Calculated properties

At the PBEsol level, hafnium titanate [No. 115] (on the lattice of HfZrO4) shows a wavenumber of the lowest-lying optical phonon at the Brillouin zone centre (negative if imaginary) of -164.9 cm^-1, a mean electronic dielectric constant ε_∞ of 6.853, a n_avg (long-wavelength limit, mean over directions) of 2.618 and a birefringence n_∥ − n_⊥ relative to the optic axis of -0.375. As measured, HfTiO4 (orthorhombic, Pbcn) has a refractive index of 2.2 (film, at 550 nm, annealed, XPS Hf:Ti 0.38:0.62).
At the SevenNet-0 (machine-learned potential) level, Cu2Zn3O5 [No. 160] shows a wavenumber of the lowest-lying optical phonon at the Brillouin zone centre (negative if imaginary) of 41.83 cm^-1.
At the r2SCAN level, Au3Cu [Pm-3m] shows a wavenumber of the lowest-lying optical phonon at the Brillouin zone centre (negative if imaginary) of 80.13 cm^-1.
At the PBEsol level, geikielite (MgTiO3) [R-3] shows a wavenumber of the lowest-lying optical phonon at the Brillouin zone centre (negative if imaginary) of 223.4 cm^-1, a mean electronic dielectric constant ε_∞ of 4.743, a n_avg (long-wavelength limit, mean over directions) of 2.178 and a birefringence n_∥ − n_⊥ relative to the optic axis of -0.301. In the lab, it shows a refractive index of 2.19 (geikielite (hexagonal), mean index).